First-principles data

rhombohedral Bi2Po3 [R-3m, No. 166] by r²SCAN+rVV10 → E_form -0.2 eV atom⁻¹
orthorhombic Y2Rh2Sb [Immm, No. 71] by r2SCAN meta-GGA → yttrium 4d density of states at the Fermi energy per eV per yttrium atom 0.43, rhodium 4d density of states at the Fermi energy per eV per rhodium atom 0.33, antimony 5s density of states at the Fermi energy per eV per antimony atom 0.017, antimony 5p density of states at the Fermi energy per eV per antimony atom 0.23
rhombohedral Lu3Mg2MnS8 [R-3m, No. 166] by r2SCAN meta-GGA → site-projected magnetic moment of Mn 3.92 μB
orthorhombic LaMnGa4 [Pmma, No. 51] by r2SCAN meta-GGA → d_NN(Mn–Ga) 2.40 angstrom, d_NN(La–Mn) 3.09 angstrom
Cu5Zn [Cmmm] by r2SCAN meta-GGA → average Bader volume per Cu atom 11.8 Å^3, average Bader volume per Zn atom 11.6 Å^3
tetragonal CuGa2AsTe2 [I-4m2, No. 119] by GW (G0W0 from r²SCAN) → VBM quasiparticle weight Z 0.72, QP weight at the CBM 0.76
trigonal CsRb2Sb2Cl9 [P-3m1, No. 164] by r²SCAN+rVV10 shifted to the HSE06 gap → long-wavelength refractive index 1.99, high-frequency dielectric constant 3.97, real part of the complex refractive index at 589 nm 2.13, static electronic birefringence 0.005, birefringence (λ = 589 nm) 0.006, ν_d 8.1
Nb3V3B4 [Amm2] by r2SCAN meta-GGA → shear modulus μ 192 GPa, Young's modulus 460 GPa, Poisson's ratio 0.20, crystallographic density D_x 6.98 g/cm3, bulk modulus under hydrostatic loading 256 GPa, A_U 0.05
triclinic Cr2Ti5O13 [P-1, No. 2] by r²SCAN+U → hole effective mass along the b axis 10 m_e
V4AlC3 MAX phase [P63/mmc] by r2SCAN meta-GGA → C11 484 GPa, C12 117 GPa, C13 119 GPa, C33 418 GPa, C44 182 GPa
triclinic C14H14CuN2O6 [P-1, No. 2] by HSE06 hybrid DFT → max abs(m) in Cu atomic spheres 0.75 μB
orthorhombic Ca2Ga3Ge [Pmm2, No. 25] by r2SCAN meta-GGA → average Ca Bader charge 1.40 e, average Ga Bader charge -0.58 e, average Ge Bader charge -1.07 e
monoclinic PbVWO6 [C2, No. 5] by r²SCAN+U → electron band mass 5.00 m_e
trigonal CsKZrCl6 [P-31c, No. 163] by r²SCAN+rVV10 → electron DOS effective mass 12 m_e, effective conduction band density of states (300 K) 9.9e+20 cm^-3, CB1–CB2 separation 0.00 eV, hole effective mass 21 m_e, density-of-states mass m_d* for holes 19 m_e, effective density of states at the valence band edge at room temperature 2.1e+21 cm^-3
orthorhombic MnCo5 [Cmmm, No. 65] by r2SCAN meta-GGA → spectral width of the hyperbolic regime 0.00 eV, average interband ε₂ between 800 and 2500 nm 31
BaZnGa3 [I-4m2] by r2SCAN meta-GGA → average Bader volume per Ba atom 26.0 Å^3, average Bader volume per Zn atom 19.0 Å^3, average Bader volume per Ga atom 21.7 Å^3